Calculated properties

harmonic transition-state theory on optB88-vdW//rev-vdW-DF2 run on the reaction CH3C(O)2CHC(CH3)O* → acac* + O* on Mo(110), acac: acetylacetonate (remark: the same calculation in rev-vdW-DF2 missed its lab check on barriers) finished: log10 k_f(200 °C) in s⁻¹ = 12.9, log10 k_f(300 °C) in s⁻¹ = 12.9, log10 k_f(400 °C) in s⁻¹ = 13.0, log10 of the backward rate constant in site⁻¹ s⁻¹ at 300 °C and unit coverages = 0.0
harmonic transition-state theory on optB88-vdW//rev-vdW-DF2 run on formation of Hhfac* and HCOO* from hfac* and HCOOH* on Rh(211), Hhfac: hexafluoroacetylacetone (enol), hfac: hexafluoroacetylacetonate (remark: the same calculation in rev-vdW-DF2 missed its lab check on barriers) finished: log10 k_fwd (s⁻¹ per site, unit coverages) at 200 °C = 11.6, log10 k_fwd (s⁻¹ per site, unit coverages) at 300 °C = 11.7, log10 k_fwd (s⁻¹ per site, unit coverages) at 400 °C = 11.7, log10 of the backward rate constant in site⁻¹ s⁻¹ at 300 °C and unit coverages = 6.3
harmonic transition-state theory on optB88-vdW//rev-vdW-DF2 run on the reaction SiBrN(CH3)2* → N(CH3)2* + SiBr* on Si-terminated NbSi2(10-12) (remark: the same calculation in rev-vdW-DF2 missed its lab check on barriers) finished: log10 k_f(200 °C) in s⁻¹ = 9.3, log10 k_f(300 °C) in s⁻¹ = 10.0, log10 k_f(400 °C) in s⁻¹ = 10.5, log10 of the backward rate constant in site⁻¹ s⁻¹ at 300 °C and unit coverages = 7.0
harmonic transition-state theory on r2SCAN+rVV10//rev-vdW-DF2 run on surface reaction CH2OH_ads → HCHO_ads + H_ads on single-crystal Ru(0001) (remark: the same calculation in rev-vdW-DF2 missed its lab check on barriers) finished: log10 k_f(200 °C) in s⁻¹ = 6.9, log10 k_f(300 °C) in s⁻¹ = 8.0, log10 k_f(400 °C) in s⁻¹ = 8.8, log10 of the backward rate constant in site⁻¹ s⁻¹ at 300 °C and unit coverages = 3.1
harmonic transition-state theory on optB88-vdW//rev-vdW-DF2 run on the reaction Ru(dmbd)* → Ru(CH3C(CH2)C(CH2)CH2)* + H* on Al-terminated RuAl(100), dmbd: 2,3-dimethylbutadiene (remark: the same calculation in rev-vdW-DF2 missed its lab check on barriers; the barrier may be too low, as DFT didn't follow the whole path) finished: log10 k_f(200 °C) in s⁻¹ = 3.5, log10 k_f(300 °C) in s⁻¹ = 5.1, log10 k_f(400 °C) in s⁻¹ = 6.2, log10 of the backward rate constant in site⁻¹ s⁻¹ at 300 °C and unit coverages = 7.0
harmonic transition-state theory on optB88-vdW//rev-vdW-DF2 run on SiH2Br* dissociation into SiH2* and Br* on the Si-terminated C49-TiSi2(021) surface (a < c < b) (remark: the same calculation in rev-vdW-DF2 missed its lab check on barriers) finished: log10 k_f(200 °C) in s⁻¹ = 6.0, log10 k_f(300 °C) in s⁻¹ = 7.1, log10 k_f(400 °C) in s⁻¹ = 8.0, log10 of the backward rate constant in site⁻¹ s⁻¹ at 300 °C and unit coverages = 4.3
harmonic transition-state theory on r2SCAN+rVV10//rev-vdW-DF2 run on SiCl3CH2CHCH2_ad → SiCl2CH2CHCH2_ad + Cl_ad on IrSi (011) (Si-terminated, axes b < a < c) (remark: the same calculation in rev-vdW-DF2 missed its lab check on barriers) finished: log10 k_f(200 °C) in s⁻¹ = 4.3, log10 k_f(300 °C) in s⁻¹ = 5.6, log10 k_f(400 °C) in s⁻¹ = 6.6, log10 of the backward rate constant in site⁻¹ s⁻¹ at 300 °C and unit coverages = -9.6, log10 of the reaction probability per incident gas molecule at 300 °C = -0.3
harmonic transition-state theory on RPBE//rev-vdW-DF2 run on reaction CH2CCHCH* + O* → CH2CCHC* + OH* on the Ir(111) surface finished: log10 k_fwd (s⁻¹ per site, unit coverages) at 200 °C = -0.1, log10 k_fwd (s⁻¹ per site, unit coverages) at 300 °C = 2.2, log10 k_fwd (s⁻¹ per site, unit coverages) at 400 °C = 3.8, log10 of the backward rate constant in site⁻¹ s⁻¹ at 300 °C and unit coverages = 4.2
harmonic transition-state theory on RPBE//rev-vdW-DF2 run on reaction Ni(EtCp)* → Ni* + (EtCp)* on Al/Ni-terminated NiAl(110) finished: log10 k_f(200 °C) in s⁻¹ = -8.8, log10 k_f(300 °C) in s⁻¹ = -5.0, log10 k_f(400 °C) in s⁻¹ = -2.3, log10 of the backward rate constant in site⁻¹ s⁻¹ at 300 °C and unit coverages = 10.6
harmonic transition-state theory on optB88-vdW//rev-vdW-DF2 run on reaction Ti(N(CH3)2)* → Ti(CH3NCH2)* + H* on Al-terminated γ-TiAl(110) (remark: the same calculation in rev-vdW-DF2 missed its lab check on barriers; the barrier may be too low, as DFT didn't follow the whole path) finished: log10 k_f(200 °C) in s⁻¹ = 7.7, log10 k_f(300 °C) in s⁻¹ = 8.6, log10 k_f(400 °C) in s⁻¹ = 9.2, log10 of the backward rate constant in site⁻¹ s⁻¹ at 300 °C and unit coverages = 5.0
harmonic transition-state theory on optB88-vdW//rev-vdW-DF2 run on reaction AlCpI2* → AlCpI* + I* on Al/Rh-terminated RhAl(110) (remark: the same calculation in rev-vdW-DF2 missed its lab check on barriers; the barrier may be far too high, as the path may not begin at the reactant's lowest pose; no saddle, as the path falls straight to the products; further bonds break past the saddle) finished: log10 k_f(200 °C) in s⁻¹ = 10.8, log10 k_f(300 °C) in s⁻¹ = 11.5, log10 k_f(400 °C) in s⁻¹ = 11.9, log10 of the backward rate constant in site⁻¹ s⁻¹ at 300 °C and unit coverages = 7.0, log10 of the reaction probability per incident gas molecule at 300 °C = 0.0
harmonic transition-state theory on optB88-vdW//rev-vdW-DF2 run on reaction Ti(CH3CH(CH3)O)* → Ti(CH3C(CH3)O)* + H* on N/Ti-terminated TiN(100) (remark: the same calculation in rev-vdW-DF2 missed its lab check on barriers; the barrier may be too low, as DFT didn't follow the whole path) finished: log10 k_f(200 °C) in s⁻¹ = 5.4, log10 k_f(300 °C) in s⁻¹ = 6.9, log10 k_f(400 °C) in s⁻¹ = 7.9, log10 of the backward rate constant in site⁻¹ s⁻¹ at 300 °C and unit coverages = 13.1
harmonic transition-state theory on optB88-vdW//rev-vdW-DF2 run on elementary step SiCl4* → SiCl3* + Cl* on the Ru/Si-terminated (110) surface of RuSi in the CsCl structure type (remark: the same calculation in rev-vdW-DF2 missed its lab check on barriers; DFT didn't follow the whole path) finished: log10 k_f(200 °C) in s⁻¹ = 4.8, log10 k_f(300 °C) in s⁻¹ = 6.1, log10 k_f(400 °C) in s⁻¹ = 7.0, log10 of the backward rate constant in site⁻¹ s⁻¹ at 300 °C and unit coverages = -2.4, log10 of the reaction probability per incident gas molecule at 300 °C = -5.5
harmonic transition-state theory on r2SCAN+rVV10//rev-vdW-DF2 run on the reaction Al(N(CH3)2)2(CH3)* → Al(N(CH3)2)(CH3)* + N(CH3)2* on Al-terminated Al3Ti(110) (remark: the same calculation in rev-vdW-DF2 missed its lab check on barriers) finished: log10 k_f(200 °C) in s⁻¹ = 4.6, log10 k_f(300 °C) in s⁻¹ = 6.1, log10 k_f(400 °C) in s⁻¹ = 7.1, log10 of the backward rate constant in site⁻¹ s⁻¹ at 300 °C and unit coverages = 4.5, log10 of the reaction probability per incident gas molecule at 300 °C = 0.0
harmonic transition-state theory on RPBE//rev-vdW-DF2 run on CH3CH(CH2)NCH* → CH3CH(CH)NCH* + H* on Al/Co-terminated CoAl(110) finished: log10 k_f(200 °C) in s⁻¹ = 6.9, log10 k_f(300 °C) in s⁻¹ = 8.0, log10 k_f(400 °C) in s⁻¹ = 8.8, log10 of the backward rate constant in site⁻¹ s⁻¹ at 300 °C and unit coverages = 8.0
harmonic transition-state theory on RPBE//rev-vdW-DF2 run on the reaction AlH(CH3)I* → AlHI* + CH3* on Al-terminated Al3Ta(110) (remark: the saddle has no imaginary mode on a rigid slab) finished: log10 k_f(200 °C) in s⁻¹ = 3.2, log10 k_f(300 °C) in s⁻¹ = 4.7, log10 k_f(400 °C) in s⁻¹ = 5.8, log10 of the backward rate constant in site⁻¹ s⁻¹ at 300 °C and unit coverages = 9.1, log10 of the reaction probability per incident gas molecule at 300 °C = -1.4